First-principles data

Calculations on Al3TiRh12 (Fmm2, #42) with r²SCAN yield a mean nearest-neighbour (NN) distance of titanium for a coordination number of 12 of 2.694 Å. Calculations on Sn4TiZrHf10Ge2 (Imm2, #44) with r²SCAN yield a mean nearest-neighbour (NN) distance of titanium for a coordination number of 12 of 3.076 Å.